At the ωB97X-D3(BJ) level, the SiCl(CH3)(NH2)2 + NH3 → SiCl(NH2)3 + CH4 protolysis transition state in the gas phase (singlet path) shows a r_Si–C (breaking bond) of 2.29 Å, a MBO of the breaking Si–C bond of 0.57, a r_H–N (breaking bond) of 1.24 Å, a MBO of the breaking H–N bond of 0.48, a length of the forming Si–N bond of 1.84 Å and a Mayer bond order of the incipient Si···N bond of 0.79.
According to DFT (r2SCAN), a Zn atom (bonded to 3 O and 1 H; to 5 O without the defect; 1.68 Å from the defect) at an O vacancy holding two H (charge 0; as two H on metals; the missing O was bonded to 1 Ga and 3 Zn; nearest metals Ga at 1.6 Å, Zn at 2.1 Å, Zn at 2.2 Å, Zn at 3.0 Å and Zn at 3.5 Å) in amorphous Ga-Zn oxide (Ga:Zn = 1:5) (remark: such values missed their lab check; a learned potential made the glass; includes a lasting rearrangement of the glass) has a C_Q(⁶⁷Zn) of -23.0 MHz and an EFG tensor asymmetry of 0.34.
At the r²SCAN+rVV10 level, monolayer AlGaSSe2 in the α-In2Se3 structure (bottom to top: Se-Al-S-Ga-Se) (the polar form is the one with its fourfold metal below, in the reversed form with its fourfold metal above, on the polar form's lattice) (remark: not checked against measurements; the polar form has no barrier to reversal) shows a relative energy with respect to the polar structure of -304.30 meV per 5-atom cell and a vacuum-to-vacuum electrostatic potential step (top minus bottom) of 1.962 V.
According to hybrid DFT (HSE06), Zn_In-V_O in bixbyite In2O3 in Ia-3, cubic (in its lowest form at each charge) (remark: not checked against measurements) has a relaxation volume of the defect with charge +1, electron chemical potential at the VBM of -1.6 Å^3, a relaxation volume ΔV_rel of the +1 charge state, Fermi energy at the conduction band edge of 4.4 Å^3, a lower bound over defect orientations of the formation energy change per unit tensile biaxial strain in the (001) plane, charge +1, Fermi level at VBM of 11 meV/%, a (dE_f/dε_∥)_max over orientations, (001) biaxial strain, tension positive, q = +1, EF = E_VBM of 23 meV/%, a minimum ∂E_form/∂ε over orientations, uniaxial tension along [110] with lateral relaxation, charge state +1, Fermi level at Ev of -27 meV/% and a maximum strain derivative of the defect formation energy over orientations, uniaxial tension along [110], charge state +1, Fermi level at the VBM of 38 meV/%.
According to LAK on r²SCAN geometries, a Zn atom (bonded to 4 O; 3.79 Å from the defect) at interstitial H (charge +1; as a hydroxyl; nearest metals In at 2.4 Å, Zn at 2.4 Å, In at 2.7 Å, Zn at 2.7 Å and In at 2.7 Å) in amorphous In-Zn oxide (In:Zn = 1:1) (remark: such values missed their lab check; a learned potential made the glass) has a C_Q(⁶⁷Zn) of 23.8 MHz.
According to LAK on r²SCAN geometries, an O atom (neighbours Ga at 1.80 Å (which has 4 O), Ga at 1.85 Å (4 O), Ga at 2.30 Å (4 O); 2.71 Å from the defect) at an O vacancy (charge +1; the missing O was bonded to 2 Ga and 1 Zn; nearest metals Ga at 1.7 Å, Ga at 2.5 Å, Zn at 2.6 Å, Ga at 2.9 Å and Ga at 3.5 Å) in amorphous In-Ga-Zn oxide (In:Ga:Zn = 1:4:1) (remark: not checked against measurements; a learned potential made the glass; it may ionize in a larger cell; this form is never the stable one in HSE06) has an isotropic component of the ¹⁷O hyperfine tensor of -123 MHz, a smallest-magnitude principal value of the ¹⁷O hyperfine tensor of -117 MHz, a principal ¹⁷O hyperfine coupling constant of intermediate magnitude of -118 MHz and a largest-magnitude ¹⁷O A-tensor principal component of -134 MHz.
According to r²SCAN+rVV10//rev-vdW-DF2, the reaction Hf(CpH)(NH2)Cl* → Hf(CpH)Cl* + NH2* on Hf/N-terminated HfN(100) (remark: this method puts whole depositions too far uphill) has an energy change of the surface reaction, each species adsorbed on its own of 0.82 eV.
According to HSE06 on r²SCAN geometries, Fd-3m Si_(1−x)Mg_x with x = 1.56% (7.7×10²⁰ substitutional Mg atoms per cm³) (periodic array of neutral dopants, at the undoped r2SCAN lattice, no spin-orbit coupling) (remark: not checked against measurements; its carriers are neither clearly free nor bound; the valence band edge is ill-defined) has an energy shift on doping of the lowest component of the split valence band maximum in the minority-spin channel of -0.330 eV, a minority-spin spectral weight carried by the lowest level arising from the splitting of the valence band maximum (VBM) of 56 %, a doping-induced shift of the second-lowest level of the split valence band edge (minority spin) of 0.734 eV and a minority-spin spectral weight of the second-lowest VBM sublevel of 42 %.
At the RPBE//rev-vdW-DF2 level, the loss of one H atom from adsorbed SiH3N(CH3)2 to the Co/Si-terminated CoSi2(110) surface, leaving SiH2N(CH3)2* and H* (remark: it probably has a faster way to split; DFT didn't follow the whole path) shows an Ea,app (from the gas-phase reactant) of 0.18 eV.
According to rev-vdW-DF2, the band of the bend of OH bonded to Si (one mode per cell) at the reacting site after the step O-H* + Hf(OEt)4 → O-Hf(OEt)3* + EtOH on α-cristobalite SiO2(101) with 4.9 single silanols per nm² (1.6 nm² cell) (remark: not checked against measurements; the product may have lower forms) has an IR intensity per cell with the field normal to the surface of 1.4 km/mol.
At the r²SCAN on HSE06 geometries level, Cd on Si's site in beta-Si3N4 in P63/m (charge -1, spin 1/2, about Cs symmetry, nucleus: Cd with 4 N at 2.04 to 2.14 Å, part of the defect, 2.14 Å from the atom with the most spin) shows a Voronoi atomic spin population ρ of 0.009 electrons.
At the r²SCAN+rVV10//rev-vdW-DF2 level, CF3C(O)O(ads) → CF2C(O)O(ads) + F(ads) on the Rh(100) surface (remark: not checked against measurements) shows an energy change of the surface reaction, each species adsorbed on its own of -0.50 eV.
At the hybrid DFT (HSE06) level, Mg_Al-S_N in wurtzite AlN in P63mc, hexagonal (charge +1, spin 1/2, about Cs symmetry, nucleus: Al with 4 N at 1.87 to 1.90 Å, 4.63 Å from the atom with the most spin, mean of 2 alike) (remark: the isotropic part lacks core polarization) shows an isotropic component of the aluminum-27 hyperfine interaction of -1.60 MHz and a ²⁷Al dipolar hyperfine coupling b (A∥ = a_iso + 2b) of 1.11 MHz.
According to HSE06 ΔSCF, an N atom (bonded to 1 Al at 1.90 Å and 3 Ga at 1.95 to 1.97 Å; 3.9 Å from the defect's centre; 5.9 Å into the Al0.25Ga0.75N from the interface at the N face (000-1) of Al0.25Ga0.75N) at interstitial H (charge -1; 4.5 Å into the Al0.25Ga0.75N from the interface at the N face (000-1) of Al0.25Ga0.75N) in a stack of polar-oriented Al0.25Ga0.75N with SiO2 overlayers (remark: atoms' shifts narrowly missed their lab check; one small model of the interface) has an EB(N 1s, with defect) − EB(N 1s, same atom without defect) of -0.31 eV.
According to DFT (r2SCAN), Be on Ga's site next to Si on In's site in CuAu-I ordered InGaAs2 in P-4m2 (In and Ga in alternate (001) planes (the real alloy is mostly random), charge 0, C1 symmetry, local vibrational mode: the 3rd highest of 6, shared by the defect's Be and Si) has a harmonic vibrational frequency shift on substituting ³⁰Si for the defect's ²⁸Si of -1.7 cm-1.
According to LC-ωPBE-D3(BJ)/SMD//B3LYP-D4, the aqueous Si–Ge oxidation reaction between H2O2 and the SiH2(GeH3)–GeH3 molecular cluster model of SiGe (6 further explicit waters, etchant at 1 mol/L, multistep oxidation) (remark: this method missed its lab check; a structure keeps a stray imaginary mode) has a ΔG of the product complex vs. separated reactants (25 °C) of -387.7 kJ/mol.
At the rev-vdW-DF2 level, solid BiGa(tBu)3(Et)3 (molecular crystal, space group P21/c, 4 formula units per primitive cell) shows a crystal density of 1.636 g/cm3 and a unique-axis cell parameter of 9.649 Å.
At the HSE06 on r²SCAN geometries level, the 42 In atoms in amorphous In-Ga-Zn oxide (In:Ga:Zn = 3:1:1) (defect-free, quenched sample 6) (remark: such values missed their lab check, which had only other elements; a learned potential made the glass) shows an average absolute nuclear quadrupole coupling constant C_Q of ¹¹⁵In across all sites of 216 MHz, a ¹¹⁵In QCC C_Q (mean magnitude over the 18 atoms with an oxygen coordination number of 5) of 247 MHz and a ¹¹⁵In QCC C_Q (mean magnitude over the 23 atoms with an oxygen coordination number of 6) of 189 MHz.
At the DFT (r2SCAN) level, N_O-V_Sc in cubic Sc2O3 in Ia-3, cubic (charge +4, C1 symmetry, atom: the defect's N, with 3 O and 1 Sc as neighbours) shows an on-site force constant along the stiffest axis (all other atoms fixed) of 84.3 eV/Å², an on-site IFC (intermediate axis, other atoms fixed) of 68.0 eV/Å² and a lowest eigenvalue of the single-atom Hessian (all other atoms frozen) of 23.7 eV/Å².
According to DFT (r2SCAN), an O atom (bonded to 2 In and 2 Zn; 3.20 Å from the defect) at interstitial H (charge +1; as a hydroxyl; nearest metals Zn at 2.3 Å, Zn at 2.4 Å, In at 2.5 Å, Zn at 2.5 Å and Zn at 2.6 Å) in amorphous In-Zn oxide (In:Zn = 1:2) (remark: such values missed their lab check; a learned potential made the glass) has a ¹⁷O C_Q of -1.79 MHz and an EFG tensor asymmetry of 0.50.
According to r²SCAN+rVV10 on r²SCAN geometries, an La atom dissolved interstitially in amorphous WO3 (charge +3, mean over cells) (remark: not checked against measurements; a learned potential made the glass; may be too low, as a lower state was found; a lower path may be missing) has a barrier for 10 Å migration out of its deepest site of 2.35 eV.
At the rev-vdW-DF2 level, an ordered monolayer of the thiol C11H25NS (R-SH → RS* + ½ H2, R = 11-aminoundecyl) on clean Ag(111) single-crystal surface (3.97 molecules per nm², 2 per cell) (remark: not checked against measurements; without the metal adatoms that real thiolates bind) shows a grafting energy per molecule from the vapour onto the ungrafted surface (favourable when negative) of -1.66 eV and a ΔE_rxn per unit area (vs uncoated surface + gas, negative if exothermic) of -6.6 eV/nm².
At the RPBE on rescaled r²SCAN geometries level, one additional Ar atom incorporated in an amorphous TiSi matrix (in one cell, at the most stable site, with nearby atoms Ti 2.50, Ti 2.67, Si 3.13 Å away, without zero-point energy) (remark: not checked against measurements; a site's energy may be too low, if the glass itself settled; a most stable site has a host atom moved to another place, and a lower one may have been missed; a learned potential made the glass) shows a solution energy of argon at the most stable site per atom, w.r.t. Ar gas of 4.43 eV.
According to hybrid DFT (HSE06), interstitial H in a-InGaZnO4 at a reduced density of 4.75 g/cm³ (168-atom sample no. 3, Fermi level at the conduction band minimum, against ½H2) (remark: a learned potential made the glass; the activation energy is too high, to judge by measurements) has a sum of the lowest formation energy and the long-range migration barrier, charge +1 of 0.49 eV.